NdLiOS in P4/nmm
functional: PBEsol
density: 5.183 g/cm³
mean distance to the nearest neighbour: 2.347 Å
lattice constant a: 3.866 Å
lattice constant c: 8.541 Å
mean distance from the Li site to its 8 nearest neighbours: 2.575 Å

Nb4ZrN5 in Immm
functional: PBE
density: 8.046 g/cm³
lattice constant a: 3.132 Å
lattice constant b: 4.407 Å
mean distance from the Nb site to its 6 nearest neighbours: 2.230 Å

Si3Ge5 in Cm
functional: PBE
density: 4.156 g/cm³
mean distance to the nearest neighbour: 2.414 Å
lattice constant a: 14.79 Å
lattice constant b: 3.970 Å
lattice constant c: 6.873 Å
β of the conventional cell: 117.7 °

AlGaAs2 in F-43m
functional: PBE
density: 4.328 g/cm³
mean distance to the nearest neighbour: 2.484 Å
lattice constant a: 11.48 Å

ThNiPb in P-62m
functional: r2SCAN
density: 12.15 g/cm³
mean distance to the nearest neighbour: 2.848 Å
lattice constant a: 7.384 Å
lattice constant c: 4.324 Å
mean distance from the Ni site to its 9 nearest neighbours: 2.976 Å

NbMoCN in P3m1
functional: PBE
density: 8.355 g/cm³
mean distance to the nearest neighbour: 2.195 Å
lattice constant a: 2.936 Å
lattice constant c: 5.721 Å
mean distance from the Mo site to its 6 nearest neighbours: 2.179 Å

SnCdGe2P4 in Cm
functional: PBEsol
density: 4.758 g/cm³
mean distance to the nearest neighbour: 2.445 Å
lattice constant a: 11.86 Å
lattice constant b: 5.455 Å
lattice constant c: 6.309 Å
β of the conventional cell: 121.2 °

Sc2InBN4 in P2/m
functional: PBEsol
density: 4.454 g/cm³
mean distance to the nearest neighbour: 1.758 Å
lattice constant a: 5.358 Å
lattice constant b: 3.357 Å
lattice constant c: 5.655 Å
β of the conventional cell: 95.48 °

PbZn4S5 in I-4m2
functional: PBE
density: 4.591 g/cm³
mean distance to the nearest neighbour: 2.417 Å
lattice constant a: 3.942 Å
lattice constant c: 29.29 Å
mean distance from the Pb site to its 4 nearest neighbours: 2.835 Å

In2B4N3P3 in Amm2
functional: PBE+D3(BJ)
density: 3.731 g/cm³
mean distance to the nearest neighbour: 1.698 Å
lattice constant a: 6.671 Å
lattice constant b: 3.182 Å
lattice constant c: 17.10 Å
mean distance from the In site to its first shell of neighbours: 2.061 Å

K5CuSe3 in P-62m
functional: r2SCAN
density: 2.575 g/cm³
mean distance to the nearest neighbour: 2.885 Å
lattice constant a: 8.706 Å
lattice constant c: 4.872 Å
mean distance from the Cu site to its 3 nearest neighbours: 2.414 Å

CaSc2HfO6 in R32
functional: PBE
density: 5.343 g/cm³
mean distance to the nearest neighbour: 2.038 Å
lattice constant a: 5.614 Å
lattice constant c: 13.82 Å
mean distance from the Hf site to its 3 nearest neighbours: 1.982 Å

NaSbF6 in Fm-3m, under uniaxial strain of +1.6% in the [110] direction
functional: PBEsol
density: 2.860 g/cm³
mean distance to the nearest neighbour: 1.958 Å
shortest distance from F to its first shell of neighbours: 1.909 Å
longest distance from F to its first shell of neighbours: 1.909 Å
mean transverse strain: -0.590 %

SnGeTe2 in Pmc2_1
functional: rev-vdW-DF2
density: 6.183 g/cm³
mean distance to the nearest neighbour: 2.839 Å
lattice constant a: 4.317 Å
lattice constant b: 4.641 Å
lattice constant c: 11.97 Å
mean distance from the Te site to its 3 nearest neighbours: 2.916 Å

Co2GeSi in P4/mmm
functional: PBE
density: 7.717 g/cm³
mean distance to the nearest neighbour: 2.439 Å
lattice constant a: 2.775 Å
lattice constant c: 6.109 Å
mean distance from the Co site to its 13 nearest neighbours: 2.596 Å

Cu2AuSn in Fm-3m
functional: r2SCAN
density: 11.69 g/cm³

Ag2InGaS4 in I-4
functional: PBEsol
density: 4.903 g/cm³
mean distance to the nearest neighbour: 2.368 Å
lattice constant a: 5.722 Å
lattice constant c: 10.93 Å
mean distance from the S site to its 4 nearest neighbours: 2.445 Å

GeSb2P2I2 in R3m
functional: PBE
density: 5.434 g/cm³
mean distance to the nearest neighbour: 2.833 Å
lattice constant a: 3.838 Å
lattice constant c: 45.40 Å
mean distance from the Ge site to its 3 nearest neighbours: 2.465 Å

KLaAl2Ge2 in Pmm2
functional: PBE
density: 4.089 g/cm³
mean distance to the nearest neighbour: 2.778 Å
lattice constant a: 4.327 Å
lattice constant b: 4.722 Å
lattice constant c: 7.498 Å
mean distance from the K site to its 12 nearest neighbours: 3.453 Å

Cd2SiGeO6 in R3
functional: PBE
density: 6.183 g/cm³
mean distance to the nearest neighbour: 1.914 Å
lattice constant a: 5.072 Å
lattice constant c: 15.24 Å
mean distance from the Si site to its 6 nearest neighbours: 1.831 Å

Sn6S3Se2Te in P4/mmm
functional: PBE
density: 5.522 g/cm³
mean distance to the nearest neighbour: 2.975 Å
lattice constant a: 4.267 Å
lattice constant c: 18.07 Å
mean distance from the Sn site to its 6 nearest neighbours: 3.015 Å

SnSi9 in R3m
functional: PBEsol
density: 2.898 g/cm³
mean distance to the nearest neighbour: 2.369 Å
lattice constant a: 3.913 Å
lattice constant c: 48.16 Å
mean distance from the Sn site to its 4 nearest neighbours: 2.520 Å

Ge in R-3, at p = 8 GPa
functional: PBEsol
density: 6.502 g/cm³
mean distance to the nearest neighbour: 2.404 Å
shortest distance from Ge to another atom: 2.404 Å
expt.: Ge (diamond type, Fd-3m) at ambient pressure: density = 5.35 g/cm³

Co2SiWO7 in Cm
functional: PBEsol
density: 5.589 g/cm³
mean distance to the nearest neighbour: 1.763 Å
lattice constant a: 6.297 Å
lattice constant b: 8.490 Å
lattice constant c: 5.010 Å
β of the conventional cell: 101.4 °